DFT results

fluorinated monoclinic HfO₂(1̄11) surface at a F coverage of 18.3 nm⁻², reaction HfCl3* + F* + HCl(g) → HfCl4* + HF(g) at a top Hf atom (originally bonded to already come out onto the surface, 6.3 Å from its site, and has 6 F), 1.31 nm² cell of a rebuilt version of the surface by RPBE//r2SCAN+rVV10 (remark: not checked against measurements; a state may be metastable; includes a rearrangement of the surface; the surface has many rebuilt forms, and lower ones may exist; the surface is metastable, as it has a lower form) → reaction energy for uptake of the ligand 1.39 eV
amorphous-phase Al₂O₃, θ(F) = 7.2 nm⁻², reaction Al(py)* + pyridine(g) → Al(py)2* (py = pyridine) at a top Al atom (originally bonded to 2 O and 2 F), 1.11 nm² surface cell by rev-vdW-DF2//r2SCAN+rVV10 (remark: not checked against measurements; a state may be metastable; crowded by its periodic images; one patch of a glass that a learned potential made; the surface is metastable, as it has a lower form) → reaction energy for uptake of the ligand -0.70 eV
beta-ZrF₄ (100), reaction Zr* + F* + Al(CH3)3(g) → Zr(CH3)* + AlF(CH3)2(g) at a top Zr atom (originally bonded to 6 F), 1.54 nm² surface cell by ωB97M-V//r2SCAN+rVV10 (remark: not checked against measurements) → reaction energy for uptake of the ligand 0.24 eV
InF₃(011̄2), reaction InI2* + F* + SiI4(g) → InI3* + SiFI3(g) at a top In atom (originally bonded to 6 F), 1.17 nm² surface cell by rev-vdW-DF2//r2SCAN+rVV10 (remark: not checked against measurements; a state may be metastable) → reaction energy for uptake of the ligand -0.40 eV
HfF₄(100), reaction HfH* + F* + SiH4(g) → HfH2* + SiH3F(g) at a top Hf atom (originally bonded to 6 F), 1.52 nm² surface cell by HSE06-D3(BJ)//r2SCAN+rVV10 (remark: not checked against measurements) → reaction energy for uptake of the ligand 0.94 eV
ZnF₂(110), reaction Zn(acac)* + F* + Sn(acac)2(g) → Zn(acac)2* + SnF(acac)(g) at a top Zn atom (originally bonded to 5 F), 1.65 nm² surface cell by RPBE//r2SCAN+rVV10 (remark: not checked against measurements; a state may be metastable; crowded by its periodic images) → reaction energy for uptake of the ligand 1.26 eV
NiCl₂(101̄4), reaction Ni* + Cl* + C2H6(g) → Ni(C2H5)* + HCl(g) at a top Ni atom (originally bonded to 5 Cl), 1.44 nm² surface cell by HSE06-D3(BJ)//r2SCAN+rVV10 (remark: not checked against measurements; another spin state is close in energy) → reaction energy for uptake of the ligand 2.52 eV
amorphous-phase HfO₂, θ(F) = 6.7 nm⁻², reaction HfI3* + F* + SiI4(g) → HfI4* + SiFI3(g) at a top Hf atom (originally bonded to 5 F and 1 O), 1.19 nm² surface cell by ωB97M-V//r2SCAN+rVV10 (remark: not checked against measurements; a state may be metastable; one patch of a glass that a learned potential made; the surface is metastable, as it has a lower form) → reaction energy for uptake of the ligand -0.39 eV
sixfold-coordinated site on GaF₃(011̄2), reaction GaCl* + F* + HCl(g) → GaCl2* + HF(g) at a top Ga atom (originally bonded to 6 F), 2.01 nm² surface cell by rev-vdW-DF2//r2SCAN+rVV10 (remark: not checked against measurements; a state may be metastable) → reaction energy for uptake of the ligand 0.14 eV
fluorinated beta-Ga₂O₃(010), 11.6 F/nm², reaction Ga* + F* + Hacac(g) → Ga(acac)* + HF(g) at a top Ga atom (originally bonded to 3 F and 2 O), 1.37 nm² surface cell by r2SCAN+rVV10 (remark: not checked against measurements; the surface is metastable, as it has a lower form) → reaction energy for uptake of the ligand -1.06 eV
a-HfF₄, reaction HfBr* + F* + HBr(g) → HfBr2* + HF(g) at a top Hf atom (originally bonded to 6 F), 1.39 nm² surface cell by HSE06-D3(BJ)//r2SCAN+rVV10 (remark: not checked against measurements; one site of one small amorphous model) → reaction energy for uptake of the ligand 0.13 eV
LiF(100), reaction Li* + F* + HCOOH(g) → Li(HCOO)* + HF(g) at a top Li atom (originally bonded to 5 F), 1.18 nm² surface cell by ωB97M-V//r2SCAN+rVV10 (remark: not checked against measurements) → reaction energy for uptake of the ligand 0.58 eV
LaF₃(0001), reaction LaBr2* + F* + SiBr4(g) → LaBr3* + SiFBr3(g) at a top La atom (originally bonded to 9 F), 1.33 nm² surface cell by HSE06-D3(BJ)//r2SCAN+rVV10 (remark: not checked against measurements) → reaction energy for uptake of the ligand -0.78 eV
α-cristobalite SiO2(101) with 4.9 F per nm², reaction Si* + F* + CH3OH(g) → Si(OCH3)* + HF(g) at a top Si atom (originally bonded to 3 O and 1 F), 1.63 nm² cell by rev-vdW-DF2//r2SCAN+rVV10 (remark: not checked against measurements) → reaction energy for uptake of the ligand 0.23 eV
a-AlF₃, reaction AlBr* + F* + SiBr4(g) → AlBr2* + SiFBr3(g) at a top Al atom (originally bonded to 5 F), 1.39 nm² surface cell by ωB97M-V//r2SCAN+rVV10 (remark: not checked against measurements; one site of one small amorphous model) → reaction energy for uptake of the ligand -0.07 eV
CuCl₂(001), reaction CuI* + Cl* + HI(g) → CuI2* + HCl(g) at a top Cu atom (originally bonded to 4 Cl), 1.67 nm² surface cell by r2SCAN+rVV10 (remark: not checked against measurements; a lower magnetic state may exist) → reaction energy for uptake of the ligand -0.12 eV
MgF2(110), reaction MgH* + F* + H2(g) → MgH2* + HF(g) at a top Mg atom (originally bonded to 5 F), 1.58 nm² cell by r2SCAN+rVV10 (remark: not checked against measurements; a state may be metastable) → reaction energy for uptake of the ligand 2.63 eV
clean In₂O₃(111), bixbyite (D5_3) structure, reaction InCl3* + CO(g) → InCl3(CO)* at a top In atom (originally bonded to 5 O), 1.78 nm² surface cell by RPBE//r2SCAN+rVV10 (remark: not checked against measurements; a state may be metastable; the last uptake includes an O atom's return to its site) → reaction energy for uptake of the ligand -0.19 eV
clean (101̄0) facet of wurtzite-structure ZnO, reaction Zn(SCH3)* + CH3SH(g) → Zn(SCH3)2* + H* (on O) at a top Zn atom (originally bonded to 3 O), 1.34 nm² surface cell by rev-vdW-DF2//r2SCAN+rVV10 (remark: not checked against measurements; a state may be metastable) → reaction energy for uptake of the ligand -1.68 eV
clean m-ZrO₂(1̄11), reaction Zr* + iPrOH(g) → Zr(OiPr)* + H* (on O) at a top Zr atom (originally bonded to 6 O), 1.33 nm² surface cell by rev-vdW-DF2//r2SCAN+rVV10 (remark: not checked against measurements) → reaction energy for uptake of the ligand -1.62 eV
MgCl₂(101̄4), reaction Mg* + Cl* + CH3OH(g) → Mg(OCH3)* + HCl(g) at a top Mg atom (originally bonded to 5 Cl), 1.56 nm² surface cell by ωB97M-V//r2SCAN+rVV10 (remark: not checked against measurements) → reaction energy for uptake of the ligand 0.22 eV
ScF₃(100) surface at its five-coordinated site, reaction Sc* + NH3(g) → Sc(NH3)* at a top Sc atom (originally bonded to 5 F), 1.62 nm² surface cell by r2SCAN+rVV10 (remark: not checked against measurements) → reaction energy for uptake of the ligand -1.82 eV
fluorinated (110)-oriented rutile SnO₂ with a surface fluorine concentration of 9.3 atoms nm⁻², reaction Sn* + F* + HCOOH(g) → Sn(HCOO)* + HF(g) at a top Sn atom (originally bonded to 5 O and 1 F), 1.29 nm² surface cell by rev-vdW-DF2//r2SCAN+rVV10 (remark: not checked against measurements; a state may be metastable; sensitive to the slab's thickness) → reaction energy for uptake of the ligand 0.11 eV
(0001) face of beta-Si₃N₄ bearing 6.0 fluorine atoms and 6.0 NH per square nanometer, reaction Si* + F* + Sn(acac)2(g) → Si(acac)* + SnF(acac)(g) at a top Si atom (originally bonded to 3 N and 1 F), 1.50 nm² surface cell by HSE06-D3(BJ)//r2SCAN+rVV10 (remark: not checked against measurements) → reaction energy for uptake of the ligand 0.26 eV
Co(0001) with an adatom, reaction CoCl2* + PMe3(g) → CoCl2(PMe3)* at the added Co atom (originally bonded to 3 Co), 1.31 nm² surface cell by r2SCAN+rVV10 (remark: not checked against measurements; a state may be metastable) → reaction energy for uptake of the ligand -2.05 eV
BaF₂(111), reaction Ba* + F* + CH4(g) → Ba(CH3)* + HF(g) at a top Ba atom (originally bonded to 7 F), 1.48 nm² surface cell by r2SCAN+rVV10 (remark: not checked against measurements) → reaction energy for uptake of the ligand 3.18 eV
CoO(100) at zero adsorbate coverage, reaction Co* + HCOOH(g) → Co(HCOO)* + H* (on O) at a top Co atom (originally bonded to 5 O), 1.42 nm² surface cell by r2SCAN+rVV10 (remark: not checked against measurements) → reaction energy for uptake of the ligand -1.59 eV
YF3(010), reaction Y(CH3)* + F* + CH4(g) → Y(CH3)2* + HF(g) at a top Y atom (originally bonded to 8 F), 1.66 nm² cell by rev-vdW-DF2//r2SCAN+rVV10 (remark: not checked against measurements) → reaction energy for uptake of the ligand 2.93 eV
NiO(100) at zero adsorbate coverage, reaction Ni(hfac)* + Hhfac(g) → Ni(hfac)2* + H* (on O) at a top Ni atom (originally bonded to 5 O), 1.38 nm² surface cell by r2SCAN+rVV10 (remark: not checked against measurements; crowded by its periodic images) → reaction energy for uptake of the ligand -1.53 eV
a-AlOF, reaction Al* + F* + CH3OH(g) → Al(OCH3)* + HF(g) at a top Al atom (originally bonded to 4 F and 2 O), 1.39 nm² cell of a rebuilt version of the surface by r2SCAN+rVV10 (remark: not checked against measurements; one site of one small amorphous model) → reaction energy for uptake of the ligand 0.09 eV
LaCl₃(101̄0), reaction La(acac)* + Cl* + Hacac(g) → La(acac)2* + HCl(g) at a top La atom (originally bonded to 8 Cl), 1.96 nm² surface cell by HSE06-D3(BJ)//r2SCAN+rVV10 (remark: not checked against measurements) → reaction energy for uptake of the ligand -0.17 eV
Cu(111) with an adatom, reaction Cu* + Hhfac(g) → Cu(hfac)* + 0.5 H2(g) at the added Cu atom (originally bonded to 3 Cu), 1.37 nm² surface cell by rev-vdW-DF2//r2SCAN+rVV10 (remark: not checked against measurements) → reaction energy for uptake of the ligand -0.94 eV